First-principles data

We ran DFT-r2SCAN on NbTaP₂ (Pc) and found that its maximum phonon frequency at Γ (simulation cell) is 402.4 cm⁻¹.
When the (010) surface of HfTiN (Cmmm) (3.7 Å film) is calculated with DFT-PBEsol, the density of electronic states g(E) within roughly 0.2 eV on either side of the Fermi level is 1.000 states/eV per atom.
We ran rev-vdW-DF2 on the (11-20) facet of Zn₄CdSe₅ (R3m) (4.1 Å thick film) and found that its CBM depth below vacuum is 3.81 eV.
We ran DFT-PBEsol on the (11-20) facet of PtRh (R-3m) (6.8 Å thick film) and found that its WF is 4.99 eV.
When GaAlS₃ (R3c) is calculated with DFT (LDA), the C33 is 180.2 GPa, the C44 is 40.37 GPa, the maximum phonon frequency at Γ (simulation cell) is 403.7 cm⁻¹, the polycrystalline Poisson's ratio ν (Hill average) is 0.306, the longitudinal wave speed cL in a polycrystal is 6.773 km/s and the speed of sound (shear waves, polycrystal) is 3.584 km/s.
We ran DFT-PBE on the (11-20) facet of GaInSbAs (R3m) (4.4 Å thick film) and found that its CBM depth below vacuum is 3.75 eV.
We ran DFT-r2SCAN on CdNa₂Si (F-43m) and found that its formation energy per atom is -0.01 eV atom⁻¹.
We ran DFT (LDA) on the (110) facet of AlGaCu (F-43m) (10.1 Å thick film) (remark: doubtful: it includes the strain energy of another functional's geometry) and found that its surface energy γ is 1.34 J/m^2.